When LaZrAs₄ [Pmn2₁, No. 31] is calculated with r²SCAN, the cell volume per atom is 22.1 Å^3/atom.
We ran r²SCAN on Rb₂V₄O₉ [C2/m, No. 12] and found that its cell volume per atom is 16.5 Å^3/atom.
We ran r2SCAN+U on RbMoTeF₅ [P1̄, No. 2] and found that its cell volume per atom is 19.3 Å^3/atom.
When AgCuV2Se4 [I-4] is calculated with r2SCAN+rVV10, the cell volume per atom is 23.1 Å^3/atom.
When RbVMoCl₆ [P3m1, No. 156] is calculated with HSE, the cell volume per atom is 30.6 Å^3/atom.
We ran r2SCAN+U on InNbF₆ [R3̄, No. 148] and found that its cell volume per atom is 18.9 Å^3/atom.
We ran r²SCAN on Ni₃CuAl₂ [P3̄m1, No. 164] and found that its cell volume per atom is 11.4 Å^3/atom.
We ran GGA-PBE on SmRu2SiN [Cmcm] and found that its cell volume per atom is 15.2 Å^3/atom.